{"compound": "reaction Ru(cod)(CO)3* → Ru(cod)(CO)2* + CO* on Ru(0001) precovered with 7.5 O per nm²", "system": "1.59 nm² cell, cod: 1,5-cyclooctadiene", "method": "harmonic transition-state theory on optB88-vdW//rev-vdW-DF2", "remark": "the same calculation in rev-vdW-DF2 missed its lab check on clean surfaces' barriers; a ligand is bound by another atom than usual; the barrier may be far too high, as the path may not begin at the reactant's lowest pose; may be too fast, as any rise to the separated fragments isn't counted", "log10 k_f(200 °C) in s⁻¹": 9.3, "log10 k_f(300 °C) in s⁻¹": 10.0, "log10 k_f(400 °C) in s⁻¹": 10.5}
{"compound": "3C-CSi", "space_group": "F-43m, No. 216", "system": "K_{C}, q = +3", "method": "PBEsol (partly with r2SCAN force constants) + T-matrix", "remark": "not checked against measurements; the defect's scattering is probably a little low; a charged defect's resonance can depend on the cell's size; from a small supercell, whose images affect the defect strongly", "lowest resonant phonon-scattering frequency, sharp or broad, from the scattering phase shifts [THz]": 3.0}
{"compound": "zincblende AsGa", "space_group": "F-43m, No. 216", "system": "H_{i}–B_{Ga}, charge 0, spin 1/2, about C3v symmetry, nucleus: Ga with 4 As at 2.43 to 2.45 Å, 2.43 Å from the atom with the most spin, mean of 3 alike", "method": "DD-PBE0 on HSE06 geometries", "Voronoi spin population of the atom [electrons]": 0.010}
{"compound": "one Pb atom on a free-standing octahedral (1T) HfS2 monolayer missing one S atom from its upper face", "system": "adatom arriving from the upper side, at its relaxed position, 47-atom periodic layer", "method": "r2SCAN+rVV10", "remark": "the spin state depends on the k-mesh", "highest occupied eigenvalue aligned to the electrostatic vacuum potential on the atom's side [eV]": -4.86, "lowest unoccupied molecular orbital (LUMO) energy with respect to the vacuum on the atom's side of the sheet [eV]": -4.77}
{"compound": "W(CO)6 adsorbate on a clean GaN(10-10) substrate", "system": "molecular adsorption, coverage 1.01 nm⁻²", "method": "rev-vdW-DF2//r2SCAN+rVV10", "remark": "not checked against measurements; at best metastable, as a reacted form is lower in r2SCAN+rVV10", "E_ad (negative values indicate attraction to the surface) [eV]": -1.81}
{"compound": "a single Si adatom on monolayer WSe2", "method": "r2SCAN+rVV10", "d_min(adatom–Se) at the lowest-energy adsorption site [angstrom]": 2.36, "height h at the preferred adsorption site, above the top atom of the clean surface [angstrom]": 2.33, "Bader charge at the preferred adsorption site [e]": 0.27, "size of the adatom's Hirshfeld spin moment at its lowest-energy binding site [μB]": 1.36}
{"compound": "Ge4Se3S", "space_group": "P-1", "system": "Ta on Ge's site, an ordered alloy, on the 2i site with 1 S + 2 Se neighbours at a mean 2.53 Å", "method": "HSE06 hybrid DFT", "Ta–S nearest-neighbour bond length for charge 0 [angstrom]": 2.50, "magnitude of the Ta displacement from its lattice site for defect charge 0 [angstrom]": 0.78, "Ta–S nearest-neighbour bond length for charge -1 [angstrom]": 2.48, "magnitude of the Ta displacement from its lattice site for defect charge -1 [angstrom]": 0.78, "Ta–S nearest-neighbour bond length for charge -2 [angstrom]": 2.48, "magnitude of the Ta displacement from its lattice site for defect charge -2 [angstrom]": 0.82}
{"compound": "decomposition of Ti(CH3)Cl3* to TiCl3* + CH3* on C54-structured TiSi2(111) with Si termination and a precoverage of 17.6 Ti/nm²", "system": "cell cross-section 1.36 nm^2", "method": "RPBE//rev-vdW-DF2", "TS energy vs. gas-phase reactant [eV]": -2.94}
{"compound": "rutile O2Sn", "system": "diffusion of interstitial gold, path: the lowest for long-range travel along one line, charge +3", "method": "HSE06 hybrid DFT", "remark": "not checked against measurements", "lowest principal value of the elastic dipole difference, saddle point minus orientation-averaged ground state (positive = expansive) [eV]": -3.1, "middle principal value of the elastic dipole difference between the transition state and the orientational average of the ground state, positive for expansion [eV]": 1.1, "maximum eigenvalue of the elastic dipole difference P_saddle − ⟨P_gs⟩, with ⟨ ⟩ the average over orientations (positive = expansive) [eV]": 1.1}
{"compound": "gas-phase pre-insertion complex of SiH2Cl2 and GeH2 leading to GeH3SiHCl2", "system": "S = 0", "method": "ωB97X-D3(BJ)", "Si-H internuclear distance for the bond broken in going from reactants to products [angstrom]": 1.47, "Mayer bond order of the Si–H bond broken in the reaction": 0.95, "Si–Ge separation for the bond created by the reaction [angstrom]": 3.41, "Mayer bond order of the new Si–Ge bond made by the reaction": 0.09, "Ge–H separation for the bond created by the reaction [angstrom]": 3.42, "Mayer bond order of the new Ge–H bond made by the reaction": 0.00}
{"compound": "ordered Ga0.125Al0.875N", "space_group": "Cm, No. 8", "system": "Ir_{Ga}, alloy with ordered site occupancies, growth conditions best suited to forming the defect, μ_Ir − μ_Ir(elemental) = -0.98 eV, μ_Ga − μ_Ga(elemental) = -0.27 eV", "method": "r2SCAN with HSE06 band edges", "remark": "not checked against measurements", "charge-state +2 formation energy (E_F at the VB maximum) [eV]": 2.58, "charge-state +1 formation energy (E_F at the VB maximum) [eV]": 4.22, "charge-state 0 formation energy (E_F at the VB maximum) [eV]": 6.59, "charge-state -1 formation energy (E_F at the VB maximum) [eV]": 9.79, "charge-state -2 formation energy (E_F at the VB maximum) [eV]": 14.06, "ΔH_f (E_F = E_VBM + E_g/2) [eV]": 6.59}
{"compound": "bare MgO(100)", "system": "C atom (bonded to 2 H, C and Al; one of 3 alike) of intact adsorbed AlEt3, coverage 0.71 per nm²", "method": "PBEsol ΔSCF on r2SCAN+rVV10 geometries", "remark": "not checked against measurements", "ΔBE(C 1s) vs. C bonded to 2 H, C and Al in AlEt3(g) [eV]": -1.67}
{"compound": "zincite (OZn)", "system": "Pt_{Zn}, total magnetic moment 0 μB for q = 0 and 1 μB for q = -1, metastable configuration at q = 0", "method": "HSE06 hybrid DFT", "mass-weighted displacement ΔQ between charge states 0 and -1 [amu^½ Å]": 3.37, "largest atom displacement on changing charge state, 0/-1 [angstrom]": 0.23}
{"compound": "reaction HCOOH* → HCO* + OH* on Rh(111) precovered with 1.9 (MeCp) per nm²", "system": "cell cross-section 1.57 nm^2", "method": "harmonic transition-state theory on rev-vdW-DF2", "remark": "this method missed its lab check on clean surfaces' barriers; any barrier to entering the layer is left out", "log10(reaction probability per collision from the gas) at 300 °C, site blocking by the layer ignored": -2.0}
{"compound": "a Ge dangling bond (backed by three Ge) near the interface of SiO2 on Ge(001)", "system": "1.1 Å into the Ge from interface 2, total charge 0, reaction: Ge• + H2O → Ge-OH + H", "method": "LC-ωPBE + transition-state theory with a kT/h prefactor", "remark": "one path at one site in one model; the released atom ends up bonded, not free; a higher saddle may be missing; not checked against measurements", "log10(k_forward [s⁻¹]), ZPE included, at 125 °C": -7.2, "log10(k_forward [s⁻¹]), ZPE included, at 400 °C": 1.2, "log10 of the ZPE-corrected reverse rate constant in s⁻¹ at 125 °C": 3.7, "log10 of the ZPE-corrected reverse rate constant in s⁻¹ at 400 °C": 7.7}
{"compound": "wurtzite AlN", "space_group": "P63mc", "system": "Mg on Al's site, net spin 1 μB at charge 0 and 0 μB at charge -1", "method": "DD-r2SCAN", "remark": "from an extrapolated curve; such barriers missed their lab check, and real ones can be far lower", "classical thermal barrier for hole capture from the 1D configuration-coordinate model, starting charge state -1 [eV]": 0.11}
{"compound": "Sb at the Σ17 (530)/[001] STGB of body-centered cubic Mo", "system": "solute coverage of one atom per 0.87 nm²", "method": "r2SCAN meta-GGA", "remark": "not checked against measurements", "segregation energy to the free surface, referenced to a substitutional solute in bulk Mo, without solute migration to another surface site after cleavage (negative favours segregation) [eV]": -2.50}
{"compound": "a-InGaZnO (In:Ga:Zn = 2:3:1)", "system": "Ga atom (bonded to 4 O; 3.80 Å from the defect) at an O vacancy with one H 2.0 Å away (charge -1; as H on metal; the missing O was bonded to 1 In and 2 Ga; the metals nearest to the vacant site are In at 1.5 Å, Ga at 2.0 Å, Ga at 2.6 Å, Zn at 3.3 Å and Ga at 3.4 Å)", "method": "r2SCAN meta-GGA", "remark": "such values missed their lab check; a learned potential made the glass; it may ionize in a larger cell; metals trap two of the electrons, and in HSE06 such forms are almost never as stable as charge +1", "C_Q (e²qQ/h) of ⁷¹Ga [MHz]": 28.1, "asymmetry parameter of the nuclear quadrupole interaction": 0.50}
{"compound": "the reaction SiFN(CH3)2* → N(CH3)2* + SiF* on Si-terminated ZrSi2(021) (axes c < a < b)", "method": "harmonic transition-state theory on RPBE//rev-vdW-DF2", "log10 k_f(200 °C) in s⁻¹": 5.9, "log10 k_f(300 °C) in s⁻¹": 7.1, "log10 k_f(400 °C) in s⁻¹": 7.9, "log₁₀(k_−1/s⁻¹), reverse step, per site with θ = 1 for each reacting adsorbate, T = 300 °C": 3.2}
{"compound": "ordered Ga0.25Al0.75P", "space_group": "P-43m, No. 215", "system": "aluminum-site vanadium, chemically ordered alloy", "method": "HSE06 hybrid DFT", "remark": "this method missed its lab check on levels", "zero-phonon line for hole capture in charge state -1 [eV]": 1.96, "Franck-Condon shift d_FC for capture of a hole by a center of charge -1 [eV]": 0.19, "⟨ħω⟩ (h⁺ capture, initial q = -1) [meV]": 40, "lower limit on the Huang–Rhys factor for hole capture by a center of charge -1": 4.6, "crossing-point barrier for nonradiative multiphonon hole capture by the center in charge state -1 [eV]": 4.25, "photoluminescence peak energy for radiative recombination of a valence-band hole with the defect in charge state -1 [eV]": 1.78}
{"compound": "amorphous In-Ga-O with In:Ga = 1:5", "system": "O atom (neighbours Ga at 1.86 Å (which has 5 O), Ga at 1.87 Å (4 O), In at 2.22 Å (6 O)), defect-free, melt-quenched sample 6, broadened by 1 eV, energy scale aligned to the experimental peak of ZnO", "method": "r2SCAN with half a core hole", "remark": "such values missed their lab check; a learned potential made the glass", "leading-edge position of the O K-edge XAS at σ_abs = 0.25 Mb [eV]": 532.68, "centroid energy of the O K-edge absorption spectrum between 528 and 548 eV [eV]": 539.08, "O K-edge XAS peak position (1st of 4 peaks) [eV]": 535.0, "hν at the 2nd of 4 O K-edge absorption maxima [eV]": 538.6, "hν at O K-edge XAS peak 3 of 4 [eV]": 544.9, "photon energy of the 4th of 4 absorption maxima at the oxygen K edge [eV]": 547.0}
{"compound": "interstitial O at the coincidence interface of Pnma NiSi(010) with Ta-terminated WC-type TaN(0001)", "system": "most stable interstitial site, one solute atom per 1.42 nm², matched at 5:19 surface cells, rotated by 7.4°, TaN strained by 3.5% and -3%", "method": "r2SCAN meta-GGA", "remark": "not checked against measurements; an idealized interface, with no sites tried inside the TaN", "segregation energy from its most stable form, which pushes one Ni off its site into an interstice, in bulk NiSi (negative if bound) [eV]": -3.15}
{"compound": "beta-Ga2O3", "space_group": "C2/m", "system": "Cl on O's site next to Mg on Ga's site, charge +1, spin 1/2, on the O site with 3 Ga at a mean 1.91 Å and the Ga site with 6 O at a mean 2.00 Å, about C1 symmetry, nucleus: Mg with 5 O at 1.95 to 2.17 Å and 1 Cl at 2.40 Å, part of the defect, 2.17 Å from the atom with the most spin", "method": "HSE06 hybrid DFT", "Voronoi spin population of the atom [electrons]": -0.004, "s contribution to the site's PAW-sphere spin magnetisation [electrons]": -0.001, "p-projected spin magnetization within the atom's PAW sphere [electrons]": -0.001}
{"compound": "gaseous RuS2", "system": "name: ruthenium disulfide", "method": "binary-encounter-Bethe (BEB) theory on G0W0 levels//ωB97X-D3(BJ)", "remark": "not checked against measurements; a ground state's spin is unsure", "electron-impact TICS at 10 eV [Å²]": 0.382, "electron-impact TICS at 12 eV [Å²]": 1.55, "electron-impact TICS at 15 eV [Å²]": 3.92, "electron-impact TICS at 20 eV [Å²]": 7.10, "electron-impact TICS at 30 eV [Å²]": 11.0, "electron-impact TICS at 50 eV [Å²]": 13.6}